Computed values

* gaseous CuCl(N2), name: chloro(dinitrogen)copper: binary-encounter-Bethe (BEB) theory on G0W0 levels//ωB97X-D3(BJ) (remark: not checked against measurements) total electron ionization cross section at 10 eV 0.00948 Å², total electron ionization cross section at 12 eV 0.478 Å², total electron ionization cross section at 15 eV 1.47 Å², total electron ionization cross section at 20 eV 2.97 Å², total electron ionization cross section at 30 eV 5.61 Å², total electron ionization cross section at 50 eV 8.26 Å²
* rearranged form of amorphous Al2O3 with F, one impact of a neutral 35 eV Ar atom, incident along the normal, aimed at a point 0.1 Å from the middle of the widest gap between the top atoms, on a line that passes 0.39 Å from Al 1.4 Å below the top and 1.55 Å from O 0.9 Å below the top, slab at 0 K, depths below the host's highest atom, negative above it: r2SCAN molecular dynamics (remark: one trajectory, not a mean; a learned potential made the glass) kinetic energy of the target slab 1 fs into the simulation 0.00 eV, kinetic energy of the target slab 6 fs into the simulation 0.00 eV, kinetic energy of the target slab 11 fs into the simulation 0.01 eV, kinetic energy of the target slab 16 fs into the simulation 0.12 eV, kinetic energy of the target slab 22.4 fs into the simulation 6.29 eV, kinetic energy of the target slab 43.4 fs into the simulation 15.70 eV